DFT results

| Crystal | Case | Theory | Remark | Result |
|---|---|---|---|---|
| amorphous SiO2 with 4.1 OH per nm² | etch step (*O)2Si(OH)2 + HF(g) → (*O)SiF(OH)2 + *OH (HF breaking the Si-O back bond; once the site has reacted with 1 H2O), at the Si that starts bonded to O at 1.61, O at 1.63, O at 1.63 and O at 1.63 Å, whose 1.63 Å bond breaks, 1.45 nm² cell | transition-state theory on RPBE//r2SCAN+rVV10 | r2SCAN+rVV10 missed its lab check on barriers; one patch of a glass that a learned potential made; one site of one small amorphous model; the surface is metastable, as it has a lower form | log10 of the reaction rate per free site in s⁻¹ from the gas phase at 1 Torr and 25 °C -17.6; log10 of the reaction rate per free site in s⁻¹ from the gas phase at 1 Torr and 250 °C -9.2; log10 of the reaction rate per free site in s⁻¹ from the gas phase at 1 Torr and 600 °C -4.7; common logarithm of the rate coefficient in s⁻¹ for crossing the barrier from the adsorbed state at 25 °C -11.4; common logarithm of the rate coefficient in s⁻¹ for crossing the barrier from the adsorbed state at 250 °C -1.4 |
| stepped 4H-SiC(0001) surface with bilayer steps, H-terminated except at the reaction site | reaction C2H4(g) → C2H4* (addition to dangling bonds; one C atom bonds to the bare site) at a bare C atom at a step's edge, H bonded to a neighbouring C, A = 2.62 nm² per cell | transition-state theory on ωB97M-V//r2SCAN+rVV10 with a CCSD(T) cluster correction | r2SCAN+rVV10 missed its lab check on barriers | log10 of the reaction rate per free site in s⁻¹ from the gas at 1 Torr and 1100 °C 1.6; log10 of the reaction rate per free site in s⁻¹ from the gas at 1 Torr and 1350 °C 1.8; log10 of the reaction rate per free site in s⁻¹ from the gas at 1 Torr and 1600 °C 2.0 |
| YF3 (010) | ligand transfer F* + BCl3 → Cl* + BFCl2, which hands Cl to a top Y atom (originally bonded to 8 F), simulation cell with a 1.66 nm² cross-section parallel to the surface | transition-state theory on RPBE//r2SCAN+rVV10 | r2SCAN+rVV10 missed its lab check on barriers; a lower path may exist; the products lie above the transition state; the saddle may be that of another motion | log10 of the reaction rate per free site (s⁻¹) from the gas at 1 Torr and 250 °C -5.0; log10 of the reaction rate per free site (s⁻¹) from the gas at 1 Torr and 350 °C -4.1 |
| H-terminated Si(001)-(2×1) | reaction Si3H8(g) + H* → Si2H5* + SiH4(g) (exchange with a surface group; the molecule's Si atom gives one of its own H atoms to the leaving group, and takes the surface's) at a surface Ge atom next to Si, cell cross-section 2.36 nm² parallel to the surface | transition-state theory on HSE06-D3(BJ)//r2SCAN+rVV10 | not checked against measurements | log10 of the reaction rate per free site in s⁻¹ from the gas at 1 Torr and 400 °C -7.8; log10 of the reaction rate per free site in s⁻¹ from the gas at 1 Torr and 600 °C -5.6; log10 of the reaction rate per free site in s⁻¹ from the gas at 1 Torr and 800 °C -4.2; log10 of the reaction rate per free site in s⁻¹ from the gas at 1 Torr and 1000 °C -3.2; log10 of the rate coefficient in s⁻¹ for crossing the barrier out of the adsorbed state at 400 °C -0.4; log10 of the rate coefficient in s⁻¹ for crossing the barrier out of the adsorbed state at 600 °C 2.7 |